First-principles data

crystal, space group, case, theory, "nearest-neighbour distance d_NN of Si (neighbour: F), charge +3 [Å]", silicon displacement from the lattice site in the +3 charge state [Å], "nearest-neighbour distance d_NN of Si (neighbour: F), charge +2 [Å]", silicon displacement from the lattice site in the +2 charge state [Å], "nearest-neighbour distance d_NN of Si (neighbour: F), charge +1 [Å]", silicon displacement from the lattice site in the +1 charge state [Å]
rutile MgF2, P42/mnm, Si on F's site, hybrid DFT (HSE06), 1.68, 1.40, 1.74, 1.14, 1.83, 1.06